Simulation summary

diamond cubic silicon, pair made of a substitutional Ge dopant and a substitutional Zn dopant (Ge_Si–Zn_Si), charge 0, spin 1, about Cs symmetry, nucleus: Ge with 3 Si at 2.37 to 2.40 Å and 1 Zn at 2.50 Å, part of the defect and with the most spin by DD-PBE0 on HSE06 geometries (remark: the ground state is unsure) => spin-up minus spin-down electron count in the atom's Voronoi cell 0.222 electrons